{"formula": "SnGaZnSb₃ (100)", "sg": "Imm2, no. 44", "case": "8.8 Å thick", "xc": "PBEsol", "electronic DOS in a window of about ±0.2 eV centered on the Fermi energy [states/eV per atom]": 0.264}